C on Si's site with added H near the interface of nitrided SiO2 on the polar faces of 4H-SiC, d = 0.7 Å into 4H-SiC, interface 1, 4H-SiC (0001) (Si face)/nitrided SiO₂ by HSE06 (remark: one site in one model; the passivant doesn't stay bonded at the defect) -> net magnetic moment (spin only) in charge state 0 1 μB, largest Hirshfeld-projected spin on any one atom, an C atom, charge state 0 0.49 μB
gas-phase ion-pair formation e⁻ + WO2H(OiPr) → WO2H⁻ + OiPr⁺ (rearranged) + e⁻ by CCSD(T)//ωB97X-D3(BJ) (remark: not checked against measurements; some of this molecule's thresholds have a large triples correction; a ground state's spin is unsure) -> 0 K thermochemical threshold energy 8.78 eV
OH/H-terminated AlN(101̄0) (one OH on each surface Al, one H on each surface N), band of the N-H stretch of weakly hydrogen-bonded NH bonded to three Al (one mode per cell) at the reacting site before the step O-H* + HfCl4 → O-HfCl3* + HCl, simulation cell of 0.9 nm² by PBEsol -> mean length of the bonds involved in the stretch 1.041 Å
orthorhombic Si₂Ti [Cmcm], chlorine trapped by the titanium vacancy, Cl neighboring 8 Si, incl. Ti vacancy formation, μ_Cl from HCl with H₂ as product, μ_Ti from pure Ti by PBEsol on rescaled r²SCAN geometries (remark: not checked against measurements) -> dissolution energy neglecting zero-point vibrations 6.41 eV, heat of solution with the ZPE correction calculated in r2SCAN 6.40 eV